Computed values

We ran r2SCAN on Mo3Rh2Pt2 (P-1) and found that its EFG V_zz (Rh) is 0.84 ×10²¹ V/m² and its (V_xx − V_yy)/V_zz at the Rh site is 0.85.
We ran r²SCAN+rVV10 on Cs5Re2N6 (C2/c) and found that its EFG V_zz (Re) is 21.8 ×10²¹ V/m², its (V_xx − V_yy)/V_zz at the Re site is 0.54, its absolute value of eQV_zz/h at the rhenium nucleus is 1022 MHz and its highest Re NQR frequency is 292 MHz.
When C14H14IN3O2 (P-1) is calculated with r²SCAN+rVV10, the EFG V_zz (I) is 130 ×10²¹ V/m², the (V_xx − V_yy)/V_zz at the I site is 0.06, the absolute value of eQV_zz/h at the iodine nucleus is 2156 MHz and the highest I NQR frequency is 646 MHz.
When C10H24N2NiO6 (C2) is calculated with r²SCAN+rVV10, the EFG V_zz (N) is -6.88 ×10²¹ V/m², the (V_xx − V_yy)/V_zz at the N site is 0.38, the absolute value of eQV_zz/h at the nitrogen nucleus is 3.40 MHz, the highest N NQR frequency is 2.87 MHz, the EFG V_zz (Ni) is -4.78 ×10²¹ V/m² and the (V_xx − V_yy)/V_zz at the Ni site is 0.02.
When CsTlCO3 (C2/m) is calculated with r2SCAN, the EFG V_zz (Cs) is 8.59 ×10²¹ V/m², the (V_xx − V_yy)/V_zz at the Cs site is 0.59, the absolute value of eQV_zz/h at the cesium nucleus is 0.712 MHz, the highest Cs NQR frequency is 0.147 MHz, the EFG V_zz (Tl) is -13.1 ×10²¹ V/m² and the (V_xx − V_yy)/V_zz at the Tl site is 0.26.
We ran r2SCAN on Mo2Ir2PtB5 (Imm2) and found that its EFG V_zz (Mo) is 3.74 ×10²¹ V/m², its (V_xx − V_yy)/V_zz at the Mo site is 0.51, its absolute value of eQV_zz/h at the molybdenum nucleus is 1.99 MHz and its highest Mo NQR frequency is 0.569 MHz.
When Cs2AgScF6 (Fm-3m) is calculated with r2SCAN, the EFG V_zz (Cs) is 0.00 ×10²¹ V/m², the EFG V_zz (Ag) is 0.00 ×10²¹ V/m², the EFG V_zz (Sc) is 0.00 ×10²¹ V/m², the EFG V_zz (F) is 4.30 ×10²¹ V/m² and the (V_xx − V_yy)/V_zz at the F site is 0.00.
When Ba3Pd2Ag3 (Cmcm) is calculated with r2SCAN, the EFG V_zz (Pd) is 7.91 ×10²¹ V/m², the (V_xx − V_yy)/V_zz at the Pd site is 0.46, the absolute value of eQV_zz/h at the palladium nucleus is 126 MHz and the highest Pd NQR frequency is 36.4 MHz.
We ran r2SCAN on La2Pd5Ge2 (P4/mmm) and found that its EFG V_zz (Ge) is 9.08 ×10²¹ V/m², its (V_xx − V_yy)/V_zz at the Ge site is 0.00, its absolute value of eQV_zz/h at the germanium nucleus is 43.0 MHz and its highest Ge NQR frequency is 7.17 MHz.
We ran r2SCAN on TiPdPt6 (P4/mmm) and found that its EFG V_zz (Ti) is -0.96 ×10²¹ V/m², its (V_xx − V_yy)/V_zz at the Ti site is 0.00, its absolute value of eQV_zz/h at the titanium nucleus is 5.76 MHz, its highest Ti NQR frequency is 1.23 MHz, its EFG V_zz (Pd) is -2.97 ×10²¹ V/m² and its (V_xx − V_yy)/V_zz at the Pd site is 0.00.
When Ca3InSb3 (Pnma) is calculated with r²SCAN+rVV10, the EFG V_zz (In) is -1.32 ×10²¹ V/m², the (V_xx − V_yy)/V_zz at the In site is 0.55, the absolute value of eQV_zz/h at the indium nucleus is 24.6 MHz and the highest In NQR frequency is 3.99 MHz.
We ran r2SCAN on Sr2ScRhO6 (Fm-3m) and found that its EFG V_zz (Sr) is 0.00 ×10²¹ V/m², its EFG V_zz (Sc) is 0.00 ×10²¹ V/m², its EFG V_zz (Rh) is 0.00 ×10²¹ V/m², its EFG V_zz (O) is 6.97 ×10²¹ V/m², its (V_xx − V_yy)/V_zz at the O site is 0.00 and its absolute value of eQV_zz/h at the oxygen nucleus is 4.32 MHz.
We ran r2SCAN on Sc2PO (R-3m) and found that its EFG V_zz (O) is -2.22 ×10²¹ V/m², its (V_xx − V_yy)/V_zz at the O site is 0.00, its absolute value of eQV_zz/h at the oxygen nucleus is 1.37 MHz and its highest O NQR frequency is 0.412 MHz.
When La3Au2In3 (P-62m) is calculated with r2SCAN, the EFG V_zz (La) is 2.75 ×10²¹ V/m², the (V_xx − V_yy)/V_zz at the La site is 0.87, the absolute value of eQV_zz/h at the lanthanum nucleus is 13.7 MHz, the highest La NQR frequency is 2.70 MHz, the EFG V_zz (In) is -9.19 ×10²¹ V/m² and the (V_xx − V_yy)/V_zz at the In site is 0.12.
We ran r2SCAN on SmCoC2 (Amm2) and found that its EFG V_zz (Co) is 8.89 ×10²¹ V/m², its (V_xx − V_yy)/V_zz at the Co site is 0.28, its absolute value of eQV_zz/h at the cobalt nucleus is 90.2 MHz, its highest Co NQR frequency is 19.2 MHz, its EFG V_zz (C) is -2.94 ×10²¹ V/m² and its (V_xx − V_yy)/V_zz at the C site is 0.93.
We ran r2SCAN on Mg6RuTe2 (P-62m) and found that its EFG V_zz (Ru) is 14.5 ×10²¹ V/m², its (V_xx − V_yy)/V_zz at the Ru site is 0.00, its absolute value of eQV_zz/h at the ruthenium nucleus is 161 MHz, its highest Ru NQR frequency is 48.4 MHz, its EFG V_zz (Te) is -11.9 ×10²¹ V/m² and its (V_xx − V_yy)/V_zz at the Te site is 0.00.
We ran r²SCAN+rVV10 on (CH6N3)(BF4) (R3m) and found that its EFG V_zz (B) is -0.26 ×10²¹ V/m², its (V_xx − V_yy)/V_zz at the B site is 0.00, its absolute value of eQV_zz/h at the boron nucleus is 0.259 MHz, its highest B NQR frequency is 0.129 MHz, its EFG V_zz (N) is -8.63 ×10²¹ V/m² and its (V_xx − V_yy)/V_zz at the N site is 0.32.
When BaZn2GaGe (I4mm) is calculated with r2SCAN, the EFG V_zz (Ba) is 4.63 ×10²¹ V/m², the (V_xx − V_yy)/V_zz at the Ba site is 0.00, the absolute value of eQV_zz/h at the barium nucleus is 26.4 MHz, the highest Ba NQR frequency is 13.2 MHz, the EFG V_zz (Zn) is -2.99 ×10²¹ V/m² and the (V_xx − V_yy)/V_zz at the Zn site is 0.03.
We ran r²SCAN+rVV10 on BiRhBr6 (C2) and found that its EFG V_zz (Bi) is 9.99 ×10²¹ V/m², its (V_xx − V_yy)/V_zz at the Bi site is 0.24, its absolute value of eQV_zz/h at the bismuth nucleus is 102 MHz, its highest Bi NQR frequency is 16.9 MHz, its EFG V_zz (Rh) is 1.18 ×10²¹ V/m² and its (V_xx − V_yy)/V_zz at the Rh site is 0.90.
We ran r²SCAN+rVV10 on In5GaBi2 (Pbam) and found that its EFG V_zz (Ga) is -2.06 ×10²¹ V/m², its (V_xx − V_yy)/V_zz at the Ga site is 0.76, its absolute value of eQV_zz/h at the gallium nucleus is 8.50 MHz, its highest Ga NQR frequency is 4.65 MHz, its EFG V_zz (Bi) is 13.5 ×10²¹ V/m² and its (V_xx − V_yy)/V_zz at the Bi site is 0.55.
We ran r2SCAN on Ba7Ru4O15Cl2 (R-3m) and found that its EFG V_zz (Cl) is -0.40 ×10²¹ V/m², its (V_xx − V_yy)/V_zz at the Cl site is 0.00, its absolute value of eQV_zz/h at the chlorine nucleus is 0.797 MHz and its highest Cl NQR frequency is 0.398 MHz.
We ran r2SCAN on Fe2Pd8Au (C2/m) and found that its EFG V_zz (Fe) is -1.73 ×10²¹ V/m² and its (V_xx − V_yy)/V_zz at the Fe site is 0.35.
We ran r²SCAN+rVV10 on Bi3Te (Pmm2) and found that its EFG V_zz (Te) is 3.52 ×10²¹ V/m² and its (V_xx − V_yy)/V_zz at the Te site is 0.59.
When TmV6Sn6 (P6/mmm) is calculated with r2SCAN, the EFG V_zz (V) is -6.05 ×10²¹ V/m², the (V_xx − V_yy)/V_zz at the V site is 0.94, the absolute value of eQV_zz/h at the vanadium nucleus is 7.60 MHz and the highest V NQR frequency is 1.47 MHz.
We ran r2SCAN on Tl3AcAs2O6 (P-3m1) and found that its EFG V_zz (O) is 8.07 ×10²¹ V/m², its (V_xx − V_yy)/V_zz at the O site is 0.03, its absolute value of eQV_zz/h at the oxygen nucleus is 4.99 MHz and its highest O NQR frequency is 1.50 MHz.
When La4Au3Al (Pmm2) is calculated with r2SCAN, the EFG V_zz (Al) is -1.14 ×10²¹ V/m², the (V_xx − V_yy)/V_zz at the Al site is 0.61, the absolute value of eQV_zz/h at the aluminum nucleus is 4.06 MHz and the highest Al NQR frequency is 1.14 MHz.
When KNbO(P2O7) (P21/c) is calculated with r2SCAN, the EFG V_zz (K) is 1.93 ×10²¹ V/m², the (V_xx − V_yy)/V_zz at the K site is 0.70, the absolute value of eQV_zz/h at the potassium nucleus is 2.81 MHz, the highest K NQR frequency is 1.52 MHz, the EFG V_zz (Nb) is -6.65 ×10²¹ V/m² and the (V_xx − V_yy)/V_zz at the Nb site is 0.16.
We ran r2SCAN on SrIrGe (P213) and found that its EFG V_zz (Sr) is -0.09 ×10²¹ V/m², its (V_xx − V_yy)/V_zz at the Sr site is 0.00, its absolute value of eQV_zz/h at the strontium nucleus is 0.695 MHz, its highest Sr NQR frequency is 0.116 MHz, its EFG V_zz (Ge) is 13.8 ×10²¹ V/m² and its (V_xx − V_yy)/V_zz at the Ge site is 0.00.
We ran r2SCAN on CrFe3Al2 (Cmmm) and found that its EFG V_zz (Cr) is -0.83 ×10²¹ V/m², its (V_xx − V_yy)/V_zz at the Cr site is 0.55, its absolute value of eQV_zz/h at the chromium nucleus is 3.00 MHz and its highest Cr NQR frequency is 1.57 MHz.
When CuMnBr6 (C2/m) is calculated with r²SCAN+U+rVV10, the EFG V_zz (Cu) is -12.8 ×10²¹ V/m², the (V_xx − V_yy)/V_zz at the Cu site is 0.05, the absolute value of eQV_zz/h at the copper nucleus is 68.2 MHz, the highest Cu NQR frequency is 34.1 MHz, the EFG V_zz (Mn) is -2.25 ×10²¹ V/m² and the (V_xx − V_yy)/V_zz at the Mn site is 0.02.
We ran r2SCAN on Rb2Th(BO3)2 (R-3m) and found that its EFG V_zz (Rb) is 4.23 ×10²¹ V/m², its (V_xx − V_yy)/V_zz at the Rb site is 0.00, its absolute value of eQV_zz/h at the rubidium nucleus is 13.6 MHz, its highest Rb NQR frequency is 6.82 MHz, its EFG V_zz (Th) is -3.30 ×10²¹ V/m² and its (V_xx − V_yy)/V_zz at the Th site is 0.00.
When K4U3O8(AsO4)2 (P21/c) is calculated with r2SCAN, the EFG V_zz (As) is 7.98 ×10²¹ V/m², the (V_xx − V_yy)/V_zz at the As site is 0.97, the absolute value of eQV_zz/h at the arsenic nucleus is 60.0 MHz and the highest As NQR frequency is 34.4 MHz.